We ran optB88-vdW//rev-vdW-DF2 on the transfer of one chlorine atom from CoCl2* to the surface, leaving CoCl*, on CoAl(110) (Al/Co-terminated, 5.5 preadsorbed C2H5/nm²) (0.91 nm² cell) (remark: the same calculation in rev-vdW-DF2 missed its lab check on clean surfaces' barriers; the saddle has no imaginary mode on a rigid slab; the layer rearranges into a higher form than its reference, and a lower one may exist; the search may have missed a lower arrangement of the layer) and found that its saddle-point energy with respect to the gaseous reactant is -1.86 eV.
When Si3H8(ads) → SiH3SiHSiH3(ads) + H(ads) on WSi2(112) (tetragonal, Si termination, W precoverage 18.5 nm⁻²) (1.24 nm² cell) is calculated with optB88-vdW//rev-vdW-DF2 (remark: the same calculation in rev-vdW-DF2 missed its lab check on clean surfaces' barriers; the layer is metastable; only an estimate, as no saddle converged; a reactant or product has no intact minimum; the top lies below the separated reactants or products), the saddle-point energy with respect to the gaseous reactant is -6.50 eV and the change in transition-state energy from the clean surface, with both energies relative to the gas is -6.25 eV.
We ran r²SCAN+rVV10//rev-vdW-DF2 on CH3OH* → CH2OH* + H* on Cp-precovered Mo(321) (2.4 Cp/nm²) (1.67 nm² cell) (remark: the same calculation in rev-vdW-DF2 missed its lab check on clean surfaces' barriers; the layer has a lower arrangement that the search missed; any barrier to entering the layer is left out) and found that its saddle-point energy with respect to the gaseous reactant is 0.02 eV.
We ran RPBE//rev-vdW-DF2 on surface decomposition of MoOCl3* to MoOCl2* + Cl* on the Si termination of Mo5Si3(110) (remark: the barrier may be too low, as DFT didn't follow the whole path) and found that its saddle-point energy with respect to the gaseous reactant is -1.47 eV.
When the reaction Ir(hfac)(CO)2* → Ir(hfac)(CO)* + CO* on Ir(111) precovered with 23.0 B per nm² (1.61 nm² cell, hfac: hexafluoroacetylacetonate) is calculated with rev-vdW-DF2 (remark: this method missed its lab check on clean surfaces' barriers; the layer has a lower arrangement that the search missed; the surface itself rearranges; the layer rearranges into a higher form than its reference, and a lower one may exist; the search may have missed a lower arrangement of the layer), the saddle-point energy with respect to the gaseous reactant is -2.93 eV and the change in transition-state energy from the clean surface, with both energies relative to the gas is -0.40 eV.
We ran rev-vdW-DF2 on Ti(CH3)Cl3* splitting into TiCl3* and CH3* on the (111) facet of C54-TiSi2, Si-terminated, with 5.9 I per nm² preadsorbed (1.36 nm² cell) (remark: this method missed its lab check on clean surfaces' barriers; the layer has a lower arrangement that the search missed; any barrier to entering the layer is left out; only an estimate, as no saddle converged) and found that its saddle-point energy with respect to the gaseous reactant is 0.02 eV.
We ran RPBE//rev-vdW-DF2 on RuCl4* dissociation to RuCl3* + Cl* on Cl/Ru(0001) with an initial coverage of 5.9 Cl atoms/nm² (1.02 nm² cell) (remark: the barrier may be too high, as the path starts above the reactants' lowest state; any barrier to entering the layer is left out; only an estimate, as no saddle converged) and found that its saddle-point energy with respect to the gaseous reactant is 0.33 eV.
We ran optB88-vdW//rev-vdW-DF2 on the elementary step MoOCl4* → MoCl4* + O* on the Si termination of Mo3Si(110) at 14.8 nm⁻² H precoverage (1.35 nm² cell) (remark: the same calculation in rev-vdW-DF2 missed its lab check on clean surfaces' barriers; the saddle has no imaginary mode on a rigid slab; the layer rearranges into a higher form than its reference, and a lower one may exist; any barrier to entering the layer is left out; the saddle is mainly another motion than the bond's breaking) and found that its saddle-point energy with respect to the gaseous reactant is -2.21 eV.
We ran RPBE//rev-vdW-DF2 on the reaction Rh(acac)(cod)* → Rh(cyclo[CCH2CH2CHCHCH2CH2CH])(acac)* + H* on Rh(211) precovered with 7.9 NH per nm² (1.78 nm² cell, acac: acetylacetonate, cod: 1,5-cyclooctadiene) (remark: the surface itself rearranges; the layer rearranges into a higher form than its reference, and a lower one may exist; any barrier to entering the layer is left out) and found that its saddle-point energy with respect to the gaseous reactant is 2.55 eV.
We ran rev-vdW-DF2 on the reaction AlCl3* → AlCl2* + Cl* on Al/Ir-terminated IrAl(110) precovered with 15.6 Ir per nm² (1.02 nm² cell) (remark: this method missed its lab check on clean surfaces' barriers) and found that its saddle-point energy with respect to the gaseous reactant is -2.02 eV.
When the reaction Al(dmap)I2* → Al(dmap)I* + I* on Al/Ni-terminated NiAl(110) (dmap: 1-dimethylamino-2-propoxide) is calculated with r²SCAN+rVV10//rev-vdW-DF2 (remark: the same calculation in rev-vdW-DF2 missed its lab check; the barrier may be too low, as DFT didn't follow the whole path), the saddle-point energy with respect to the gaseous reactant is -1.87 eV.
When the Cl-loss step SiCl2I2* → SiClI2* + Cl* on the ScSi(010) slab (Sc/Si-terminated, bulk cell edges c < a < b) is calculated with RPBE//rev-vdW-DF2 (remark: a lower path, on which other bonds change too, may exist; it probably has a faster way to split; only an estimate, as no saddle converged; a reactant or product has no intact minimum), the saddle-point energy with respect to the gaseous reactant is -0.26 eV.
When the reaction Ru(Me-amd)2(CO)2* → Ru(Me-amd)2(CO)* + CO* on Al-terminated RuAl(100) precovered with 2.5 CH3 per nm² (1.61 nm² cell, Me-amd: N,N'-dimethylacetamidinate) is calculated with rev-vdW-DF2 (remark: this method missed its lab check on clean surfaces' barriers; the barrier may be far too high, as the path may not begin at the reactant's lowest pose; the saddle has no imaginary mode on a rigid slab; any barrier to entering the layer is left out; DFT didn't follow the whole path), the saddle-point energy with respect to the gaseous reactant is -1.58 eV.
We ran rev-vdW-DF2 on the reaction TiCpCl3* → TiCpCl2* + Cl* on Al-terminated γ-TiAl(110) precovered with 7.3 CH3 per nm² (1.37 nm² cell) (remark: this method missed its lab check on clean surfaces' barriers; the surface itself rearranges; counts from the reactant's rearranged layer; any barrier to entering the layer is left out) and found that its saddle-point energy with respect to the gaseous reactant is 0.22 eV.
When the reaction Ni(CH2CHCH2)(Cp)* → Ni(CH2CHCH)(Cp)* + H* on Ni-terminated δ-Ni2Si(100) (axes b < a < c) precovered with 7.6 H per nm² (1.05 nm² cell) is calculated with optB88-vdW//rev-vdW-DF2 (remark: the same calculation in rev-vdW-DF2 missed its lab check on clean surfaces' barriers; the barrier may be too high, as the path starts above the reactants' lowest state; the layer rearranges into a higher form than its reference, and a lower one may exist), the saddle-point energy with respect to the gaseous reactant is -0.71 eV.
We ran r²SCAN+rVV10//rev-vdW-DF2 on the reaction SiH3N(CH3)2* → SiH2N(CH3)2* + H* on Si-terminated IrSi(011) (axes b < a < c) precovered with 3.8 PF3 per nm² (1.57 nm² cell) (remark: the same calculation in rev-vdW-DF2 missed its lab check on clean surfaces' barriers; the layer rearranges into a higher form than its reference, and a lower one may exist; any barrier to entering the layer is left out) and found that its saddle-point energy with respect to the gaseous reactant is -0.48 eV.
When the reaction Co(CH2CHCH2)(CO)3* → Co(CO)3* + CH2CHCH2* on Co(0001) is calculated with RPBE//rev-vdW-DF2 (remark: it probably has a faster way to split), the saddle-point energy with respect to the gaseous reactant is -0.02 eV.
When the reaction Cu(hfac)(cod)* → Cu(hfac)* + cod* on Al-terminated θ-CuAl2(001) precovered with 21.9 Cu per nm² (1.83 nm² cell, cod: 1,5-cyclooctadiene, hfac: hexafluoroacetylacetonate) is calculated with r²SCAN+rVV10//rev-vdW-DF2 (remark: the same calculation in rev-vdW-DF2 missed its lab check on clean surfaces' barriers; the barrier may be far too high, as the path may not begin at the reactant's lowest pose; counts from the reactant's rearranged layer; the top may be too high, as its layer is in a higher form than the reactant's; the layer is metastable; only an estimate, as no saddle converged), the saddle-point energy with respect to the gaseous reactant is -2.49 eV.
We ran RPBE//rev-vdW-DF2 on the bond-breaking step that turns adsorbed SiCl2F2 into adsorbed SiCl2F plus fluorine adatom on Co/Si-terminated CoSi2(110) (remark: DFT didn't follow the whole path) and found that its saddle-point energy with respect to the gaseous reactant is 1.48 eV.
When the reaction CoCp2* → Co(cyclo[CCHCHCHCH])(Cp)* + H* on Co/Si-terminated CoSi(100) precovered with 1.9 (Cp) per nm² (1.56 nm² cell) is calculated with optB88-vdW//rev-vdW-DF2 (remark: the same calculation in rev-vdW-DF2 missed its lab check on clean surfaces' barriers; any barrier to entering the layer is left out), the saddle-point energy with respect to the gaseous reactant is -1.22 eV.
We ran RPBE//rev-vdW-DF2 on the reaction Hf(CH3O)(MeCp)2(CH3)* → Hf(cyclo[C(CH2)CHCHCHCH])(CH3O)(MeCp)(CH3)* + H* on Hf/N-terminated HfN(100) and found that its saddle-point energy with respect to the gaseous reactant is 1.71 eV.
When CH2CO* → CHCO* + H* on Cu(111) is calculated with RPBE//rev-vdW-DF2, the saddle-point energy with respect to the gaseous reactant is 1.24 eV.
We ran r²SCAN+rVV10//rev-vdW-DF2 on the reaction Si3H8* → SiH3SiH2* + SiH3* on Ru/Si-terminated CsCl-type RuSi(110) precovered with 3.1 PF3 per nm² (0.97 nm² cell) (remark: the same calculation in rev-vdW-DF2 missed its lab check on clean surfaces' barriers; the saddle has no imaginary mode on a rigid slab; the barrier may be too low, as DFT didn't follow the whole path) and found that its saddle-point energy with respect to the gaseous reactant is -1.52 eV and its change in transition-state energy from the clean surface, with both energies relative to the gas is 1.36 eV.
When SiH2I2* → SiHI2* + H* over Si-terminated NiSi2(111) in the presence of 5.2 CH2CHCH2 per nm² (1.15 nm² cell) is calculated with RPBE//rev-vdW-DF2 (remark: the layer has a lower arrangement that the search missed; the surface itself rearranges; the search may have missed a lower arrangement of the layer; the barrier may be too low, as DFT didn't follow the whole path), the saddle-point energy with respect to the gaseous reactant is 1.85 eV.